Simulation summary

At the PBEsol level, Ir(Y)^{×} in Ir7Y4Ge6 (Im-3m) (supercell size: 34 atoms) shows a density of states N(E) averaged over approximately EF ± 0.4 eV of 0.457 states/eV per atom.